1. cubic Cs3Sb, uniaxial strain ε = -1% along [110]: r2SCAN strain-induced change in total energy 0.186 meV atom⁻¹, uniaxial stress σ (positive in tension) -0.105 GPa
2. orthorhombic NbMoC2 (space group Pmm2), +1% (001) biaxial strain: CHGNet 0.3.0 (machine-learned potential) strain-induced change in total energy 2.586 meV atom⁻¹, half-trace of the in-plane stress tensor (compression negative) 3.526 GPa
3. monoclinic InCu7O4 (space group C2/m), uniaxial strain ε = +1% along [001]: MACE-MPA-0+D3(BJ) (machine-learned potential) strain-induced change in total energy 0.071 meV atom⁻¹, uniaxial stress σ (positive in tension) 0.160 GPa
4. rhombohedral GeSi4 (space group R-3m), uniaxial strain ε = -1.5% along [1-100]: PBE strain-induced change in total energy 2.229 meV atom⁻¹, uniaxial stress σ (positive in tension) -2.273 GPa
5. trigonal WMoSe4 (space group P-3m1), +1.5% (0001) biaxial strain: rev-vdW-DF2 strain-induced change in total energy 5.891 meV atom⁻¹, half-trace of the in-plane stress tensor (compression negative) 3.097 GPa
6. MnCo3 (space group P4/mmm), -1% biaxial strain in the (001) plane: MEAM (force field) strain-induced change in total energy 0.465 meV atom⁻¹, half-trace of the in-plane stress tensor (compression negative) -0.580 GPa
7. nitratine (NaNO3) (space group R-3c), -0.75% biaxial strain in the (0001) plane: PET-OMAD-S (machine-learned potential) strain-induced change in total energy 0.290 meV atom⁻¹, half-trace of the in-plane stress tensor (compression negative) -0.496 GPa
8. hexagonal Ge3Sn3N8 (space group P-6), -1.2% (0001) biaxial strain: PET-MAD-S 1.6 (machine-learned potential) strain-induced change in total energy 3.098 meV atom⁻¹, half-trace of the in-plane stress tensor (compression negative) -2.871 GPa
9. Pb2SbVO6 (space group Amm2), +1.5% biaxial strain in the (100) plane: PBE strain-induced change in total energy 1.177 meV atom⁻¹, half-trace of the in-plane stress tensor (compression negative) 0.643 GPa
10. orthorhombic TiNbSi4 (space group F222), +1.5% [001] uniaxial strain, lateral dimensions fixed: SevenNet-l3i5 (machine-learned potential) strain-induced change in total energy 3.729 meV atom⁻¹, uniaxial stress σ (positive in tension) 5.372 GPa
11. rutile SnO2 (space group P42/mnm), +1.2% shear strain between [001] and [100]: PBEsol strain-induced change in total energy 0.490 meV atom⁻¹, stress in shear 1.069 GPa
12. rhombohedral HgZnTe2 (space group R3m), shear strain of +4.5% between the [1-100] and [0001] directions: MACE-MPA-0 (machine-learned potential) strain-induced change in total energy 3.094 meV atom⁻¹, stress in shear 0.661 GPa
13. tetragonal PtPdAu6 (space group P4/mmm), -2.4% (001) biaxial strain: EAM (force field) strain-induced change in total energy 6.599 meV atom⁻¹, half-trace of the in-plane stress tensor (compression negative) -2.852 GPa
14. wurtzite SiGe, uniaxial strain ε = -1.5% along [1-100]: Tersoff (force field) strain-induced change in total energy 2.198 meV atom⁻¹, uniaxial stress σ (positive in tension) -2.200 GPa
15. Fe4PtNi5 (space group P2/m), -4.5% biaxial strain in the (100) plane: EAM (force field) strain-induced change in total energy 48.22 meV atom⁻¹, half-trace of the in-plane stress tensor (compression negative) -14.72 GPa
16. tetragonal MgCu2Se2 (space group P-4m2), uniaxial strain ε = +1% along [100]: PBEsol strain-induced change in total energy 0.396 meV atom⁻¹, uniaxial stress σ (positive in tension) 0.678 GPa
17. In2SeS, 2D form, biaxial in-plane strain ε = +2.4%: BLYP strain-induced change in total energy 7.139 meV atom⁻¹, average in-plane stress (tensile positive) 1.298 N/m
18. trigonal GaAl2PAs2 (space group P3m1), +0.75% (0001) biaxial strain: PBE strain-induced change in total energy 1.204 meV atom⁻¹, half-trace of the in-plane stress tensor (compression negative) 1.172 GPa
19. rhombohedral Ti4NbN5 (space group R-3m), uniaxial strain ε = +3% along [0001]: SevenNet-0 (machine-learned potential) strain-induced change in total energy 5.649 meV atom⁻¹, uniaxial stress σ (positive in tension) 6.463 GPa
20. Ga2AlAsSb2 (space group Imm2), +3% shear strain between [001] and [100]: optB88-vdW strain-induced change in total energy 2.996 meV atom⁻¹, stress in shear 1.135 GPa
21. Ga2TeSe, 2D form, +2% in-plane uniaxial strain perpendicular to the shortest lattice vector: PBEsol strain-induced change in total energy 2.360 meV atom⁻¹, 2D uniaxial stress σ (positive in tension) 1.220 N/m
22. monoclinic Ge5SiN8 (space group Pm), uniaxial strain ε = -1% along [001]: MACE-MPA-0 (machine-learned potential) strain-induced change in total energy 0.598 meV atom⁻¹, uniaxial stress σ (positive in tension) -1.601 GPa
23. MoCl3, 2D form, biaxial in-plane strain ε = +2.4%: MACE-MPA-0 (machine-learned potential) strain-induced change in total energy 2.416 meV atom⁻¹, average in-plane stress (tensile positive) 0.423 N/m
24. tetragonal CdZn4Te5 (space group I-4m2), +1.5% (001) biaxial strain: bond-order (force field) strain-induced change in total energy 1.982 meV atom⁻¹, half-trace of the in-plane stress tensor (compression negative) 0.723 GPa